First-principles data

r²SCAN+rVV10 gives Rh2Nb3As2 (C2/m) a formation energy per atom of -0.6 eV per atom.
DFT-r2SCAN gives HfSr3O5 (Fm-3m) a formation energy per atom of -3.1 eV per atom.
DFT-r2SCAN gives Al2CuPN4 (I-42m) a formation energy per atom of -1.0 eV per atom.
DFT-r2SCAN gives GaSi2 (P-1) a formation energy per atom of 0.0 eV per atom.